Simulation summary

Crystal & Symmetry & Case & Method & Remark & Result \\
\hline
bare GaN(10-10) & - & surface Ga atom (bonded to 3 N, and to C of the adsorbate; 0.1 Å above the adsorbate-free surface's top heavy atom; one of 2 alike) beside intact adsorbed hexafluorobutadiene, coverage 1.01 per nm² & PBEsol ΔSCF on r2SCAN+rVV10 geometries & its lab check passed, but had no case like this & core-level Ga 2p3/2 binding-energy shift (relative to the substrate's own line) 0.25 eV \\
(2×2)-O_fcc/Ir(111) at θ_O = 0.25 & - & Cl atom (bonded to In) of intact adsorbed InCl3, areal coverage of 0.98 per square nanometer & PBEsol ΔSCF on r2SCAN+rVV10 geometries & not checked against measurements; partly dissociated, with a bond stretched by over 18% & core-level Cl 2p3/2 binding-energy shift (relative to Cl bonded to In in gaseous InCl3, after adding the adsorbate-free surface's work function) -2.42 eV \\
Si-O bond breaking by F⁻(aq) in SiO2 modeled as a Si(OSiH3)F2-OSiH3 cluster & - & with 6 extra explicit water molecules and 1 M etchant, via an associative route & ωB97M-V/C-PCM//B3LYP-D4 & this method missed its lab check & Gibbs energy of the reactant complex relative to the separated reactants (25 °C) 21.9 kJ/mol; Gibbs energy of the first intermediate relative to the separated reactants (adduct, 25 °C) -15.1 kJ/mol; Gibbs energy of the second transition state relative to the separated reactants (Si-O forms, 25 °C) 11.0 kJ/mol; Gibbs energy of the second intermediate relative to the separated reactants (adduct, 25 °C) -2.6 kJ/mol; Gibbs energy of the third transition state relative to the separated reactants (2 H transfers, 25 °C) 31.5 kJ/mol; Gibbs energy of the third intermediate relative to the separated reactants (adduct, 25 °C) 21.5 kJ/mol \\
clean hexagonal La2O3(0001) & - & N atom (bonded to 2 O and La of the surface) of reacted NF3 (split into NO (with O from the slab, on La and O) and 3 × F (on La)), areal coverage of 0.83 per square nanometer & PBEsol ΔSCF on r2SCAN+rVV10 geometries & not checked against measurements; other products may be lower; a little less sure, as it converged slowly & core-level N 1s binding-energy shift (relative to N bonded to 3 F in gaseous NF3) -6.96 eV \\
a shorted capacitor of wurtzite GaN (0001) between MoO2-ended SrMoO3(001) electrodes & - & 8 cation planes thick, cubic perovskite SrMoO3 strained to fit the film, abrupt single-domain model & HSE06 band edges on the r2SCAN+rVV10 line-up & this method missed its lab check; a band edge is near the Fermi level in r2SCAN+rVV10, so carriers may spill into the film; in GaN, electron barriers came out too high and hole barriers too low & electron barrier (interface that the polarization points away from) 1.86 eV; electron barrier (interface that the polarization points toward) 0.65 eV; hole barrier (interface that the polarization points away from) 1.42 eV; hole barrier (interface that the polarization points toward) 2.62 eV \\
reaction Ni(acac)* → Ni* + acac* on Si-terminated NiSi2(111) & - & acac: acetylacetonate & harmonic transition-state theory on r2SCAN+rVV10//rev-vdW-DF2 & the same calculation in rev-vdW-DF2 missed its lab check on barriers & log10 of the forward rate constant in s⁻¹ (200 °C) 10.3; log10 of the forward rate constant in s⁻¹ (300 °C) 10.8; log10 of the forward rate constant in s⁻¹ (400 °C) 11.2; log10 of the backward rate constant in s⁻¹ (300 °C, per site at unit coverages) 10.8 \\
Si monovacancy in the vicinity of the Si0.5Ge0.5(001)/SiO2 interface with Si0.5Ge0.5 biaxially strained to the Si lattice parameter & - & 2.2 Å deep in Si0.5Ge0.5 from interface 1, site coordinated by 2 Ge and 2 Si & HSE06 & one site in one model; not converged with the cell's size; this method missed its lab check & transition level above valence band of Si0.5Ge0.5 (0/-1) 0.31 eV; transition level below conduction band of Si0.5Ge0.5 (0/-1) 0.43 eV; transition level above valence band of amorphous SiO2 (0/-1) 4.29 eV; transition level below conduction band of amorphous SiO2 (0/-1) 3.18 eV \\
β-Si3N4 & P63/m, hexagonal & Hf_Si–C_Si complex, global-minimum configuration found for each charge state & DD-r2SCAN & not checked against measurements & relaxation volume (charge 0) 5.0 Å³; slope of the formation energy with tensile biaxial strain in the (001) plane (charge 0) -268 meV/%; slope of the formation energy with tensile strain under uniaxial stress along [100] (charge 0, minimum over orientations) -253 meV/%; slope of the formation energy with tensile strain under uniaxial stress along [100] (charge 0, maximum over orientations) 40 meV/% \\
gaseous propene & - & C atom (bonded to H and 2 C), molecule in isolation & all-electron r2SCAN ΔSCF on r2SCAN+rVV10 geometries & - & core-level C 1s binding-energy shift (relative to C bonded to 4 H in gaseous CH4) -0.09 eV \\
clean GaAs(001) β2(2×4) & - & reaction Zn(C2H5)2(g) → ZnC2H5* + C2H5* (dissociative adsorption) at the two atoms of one dimer (bare As and bare As), at a top dimer, A_cell = 2.55 nm² & r2SCAN+rVV10 & this method missed its lab check on barriers & activation barrier (from the adsorbed state) 1.27 eV; transition-state energy (relative to the separated reactants) 0.55 eV; reverse barrier 1.93 eV; overall barrier (largest rise from any state to a later one) 1.27 eV \\
Mo3Al & Pm-3n, cubic & point defect Sb_Al, chemical-potential range limited by precipitation of the pure elements or by vacancies forming spontaneously, without other compounds as competing phases & optB86b-vdW on r2SCAN geometries & not checked against measurements & solution energy (Mo-rich, Sb from bulk Sb) 0.30 eV; solution energy (Al-rich, Sb from bulk Sb) 1.21 eV \\
amorphous phase of In-Ga-Zn-O with 1:3:6 cation stoichiometry & - & Zn atom (bonded to 4 O; 3.21 Å from the defect) at an O vacancy (charge +2; the missing O was bonded to 1 Ga and 3 Zn; nearest metals Zn at 2.0 Å, Zn at 2.1 Å, Zn at 2.1 Å, Ga at 2.5 Å and Zn at 3.2 Å) & r2SCAN & not checked against measurements; a learned potential made the glass; without the cell's charged background, about 0.2 eV higher per unit of positive charge; with the core hole its sign may differ & initial-state Zn 1s binding-energy shift (relative to its element's mean in the defect-free film) 0.28 eV; initial-state Zn 1s binding-energy shift (relative to the same atom without the defect) 0.27 eV \\
Ni(cyclo[CCHCHCHCH])(NO) adsorbed on Ni/Si-terminated NiSi(010) (axes b < a < c) & - & - & r2SCAN+rVV10//rev-vdW-DF2 & the same calculation in rev-vdW-DF2 missed its lab check; an adsorbate's ring lies on the surface, and has nearly left its metal & formation energy (against Ni(s), CH4(g), NH3(g), H2O(g) and H2(g)) 7.38 eV \\
ZrSiO4 & I41/amd & vacancy of O next to interstitial H, charge -2, spin 1/2, about C1 symmetry, nucleus: Si with 3 O at 1.70 to 1.72 Å, 2.75 Å from the atom with the most spin & DD-PBE0 on HSE06 geometries & the isotropic part lacks core polarization & isotropic ²⁹Si hyperfine coupling a 60.9 MHz; axial ²⁹Si hyperfine coupling b (A∥ = a + 2b) -4.57 MHz \\
a Ga dangling bond (backed by three N) with Ge in place of the Ga near the interface of SiO2 on the polar faces of GaN & - & 0.6 Å into the GaN from interface 1, the Ga face, (0001), of GaN against SiO2 & HSE06 & one site in one model; this method missed its lab check & isotropic Ga-69 hyperfine coupling of the atom with the most spin (charge state -1) 3494.9 MHz \\
clean AlN(0001) (2×2) Al-adatom surface & - & reaction Zn(C2H5)2(g) → ZnC2H5* + C2H5* (dissociative adsorption; ZnC2H5 goes to the Al adatom and C2H5 to the Al rest atom) at an adatom and the nearest rest atom (bare Al and bare Al), cell area 1.00 nm² & r2SCAN+rVV10 & - & change in the cell's outward dipole (with the products adsorbed, from the surface before the step) -0.05 e Å \\